We ran PBE+D3(BJ) on P_Te in Mo₂Se₃Te in P3m1 (sublattice concentration 1/4) and found that its a is 3.318 angstrom, its c-axis lattice parameter is 12.77 angstrom, its average of the 3 shortest interatomic distances from the doping site is 2.401 angstrom and its relative change in mean atomic volume is -2.267 %.
We ran r²SCAN on NiBiP in Pca2₁ (remark: doubtful: it includes the strain energy of another functional's geometry) and found that its ΔH_f is -0.07 eV/atom.
We ran PBE on the (100) facet of NiZnAs₂Te₂ in Pmn2₁ (d_slab = 6.5 Å) and found that its work function Φ is 4.53 eV.
We ran RPBE on Na_Al⁰ in α-NaAlO₂ (28-atom supercell, +1.2% in-plane biaxial strain, (0001)-oriented in the ordered crystal's frame, pure-element reservoirs) (remark: doubtful: it includes the strain energy of another functional's geometry) and found that its defect formation energy is 8.13 eV.
We ran PBE on the (010) facet of In₃GaN₄ in Cm (d_slab = 8.7 Å) and found that its mean NN distance is 2.037 angstrom, its slab thickness between the outermost nuclei is 7.349 angstrom and its closest atom–atom distance is 1.873 angstrom.
We ran PBEsol on Vac_N⁰ (next to 2 Al and 4 Sc) in ScAlN₂ in Pmmm (+1.6% biaxial strain in the (100) plane (cubic {110}), 64-atom supercell) and found that its average nearest-neighbor outward relaxation at the defect site is 0.066 angstrom and its maximum host-atom displacement Δr_max is 0.127 angstrom.
We ran PBEsol on a two-dimensional structure of WSe₂ and found that its VBM depth below vacuum is 5.13 eV.
When Se_Te⁰ (site 3 of 3) in a sheet of BiSb₃Se₃Te₃ (20-site supercell, all Δμ = 0 relative to the elemental phases) is calculated with PBEsol, the defect formation energy is -0.18 eV.